Computed values

GGA-PBEsol gives KNbO₃ (space group R-3, no. 148) a lowest zone-centre optic mode frequency (negative when imaginary) of 114.1 cm-1, a mean electronic dielectric constant ε_∞ of 3.853, an orientationally averaged refractive index in the long-wavelength limit of 1.963 and an optical anisotropy Δn (n_e − n_o) of -0.353. When KNbO3 (Amm2) is measured, the electronic permittivity is 4.69 and the refractive index is 2.33 (at 633 nm). When KNbO3 (orthorhombic, Amm2) is measured, the size of the birefringence is 0.1323 (single crystal, at 1064 nm). SevenNet-0 (machine-learned potential) predicts that LuZnSn₂ (space group P4/nmm, no. 129) has a lowest zone-centre optic mode frequency (negative when imaginary) of 34.19 cm-1.